Computed values

| Crystal | Space group | System | Theory | V/N [Å^3/atom] |
|---|---|---|---|---|
| Pt2Ge2TeSe | #4 | uniaxial strain ∥ [010]: -2% | DFT-r2SCAN | 19.5 |
| MgCd2Sc6Pb3 | #12 | - | mBEEF | 22.9 |
| Fe4Co3 | #139 | - | MEAM (force field) | 11.7 |
| Nb3CrC3 | #160 | +0.75% biaxial strain parallel to (0001) | DFT-r2SCAN | 11.7 |
| UVC2 | #62 | - | DFT-PBEsol | 11.6 |
| Fe7Pt | #139 | - | r2SCAN+rVV10 | 12.2 |
| TiNi4Au | F-43m | at 10 GPa | vdW-DF3-opt2 | 11.8 |
| CeCo2Al3 | #191 | - | SevenNet-0 (machine-learned potential) | 15.9 |